Computed values

MgCd2Te3 in Cc, temperature: 300, mass of: Mg, mass: 112.4 / Boltzmann equation in the hybrid HSE06, with Mg's mass set to 112.4 / mean lattice thermal conductivity at 300 K by the Boltzmann equation in HSE06, with one element's mass changed 5.83 W/(m K) / lattice thermal conductivity in its best direction at 300 K by the Boltzmann equation in HSE06, with one element's mass changed 6.17 W/(m K) / lattice thermal conductivity in its worst direction at 300 K by the Boltzmann equation in HSE06, with one element's mass changed 5.64 W/(m K) / ratio of the best direction's lattice thermal conductivity to the worst's at 300 K by the Boltzmann equation in HSE06, with one element's mass changed 1.09 / mean lattice thermal conductivity with one isotope of each element at 300 K by the Boltzmann equation in HSE06, with one element's mass changed 5.92 W/(m K) / mean width of the phonons, as a share of their frequency, at 300 K by the Boltzmann equation in HSE06, with one element's mass changed 1.80 %
Cu2ZnSiTe3S in Cm / r2SCANh / static dielectric constant 10.8